Computed values

crystal & symmetry & system & theory & result \\
\hline
RuPt & R$\bar{3}$m, No. 166 & (10$\bar{1}$1)-oriented surface, 7.0 Å thick layer & HSE06 & WF 5.28 eV \\
Zr4RhGa & I422 & (100) surface, 13.3 Å film & r2SCAN & electronic DOS in a window of about ±0.2 eV centered on the Fermi energy 0.928 states/eV per atom \\
Zr2InAl & Pmmm & (110) surface, 5.0 Å film & PBEsol & electronic DOS in a window of about ±0.2 eV centered on the Fermi energy 1.313 states/eV per atom \\
RhNi$_{3}$ & Pm$\bar{3}$m, No. 221 & (111)-oriented surface, 4.1 Å thick layer & r2SCAN+rVV10 & surface formation energy 2.32 J m-2 \\